monoclinic tellurium dioxide (No. 4); r²SCAN+rVV10; E_f -1.10 eV per atom [measured: TeO2 (P41212): formation enthalpy = -77.1 kcal/mol, or -1.11 eV/atom (298 K)]